r2SCAN, on the structure from r2SCAN+rVV10 run on RuSi4P4 (P1) finished: ε_∞ (r2SCAN) = 13.48